First-principles data

Within GFN1-xTB (tight binding), Mo2SSe3 (P-3m1, trigonal) (P-3m1-type order, 20% pairs of dissimilar atoms) (remark: doubtful: it relaxed to a cell whose proportions differ from the given one's by over 8%) is found to have a configurational energy (P-6m2 ordering taken as zero) of 9.397 meV atom⁻¹.
MoSSe (P-3m1) was studied in GFN1-xTB (tight binding) (remark: doubtful: it relaxed to a cell whose proportions differ from the given one's by over 8%), where its configurational energy (P-6m2 ordering taken as zero) equals 24.99 meV atom⁻¹.
GeTiO4 (P-3m1, trigonal) (P-3m1-type order, 62% pairs of dissimilar atoms) was studied in rigid-ion Morse (force field), where its configurational energy (P-6m2 ordering taken as zero) equals 4.104 meV atom⁻¹.
Within PBE, HfZr2N3 (P63/mmc, hexagonal) (remark: doubtful: it includes the strain energy of another functional's geometry) is found to have a configurational energy (P-6m2 ordering taken as zero) of -0.031 meV atom⁻¹.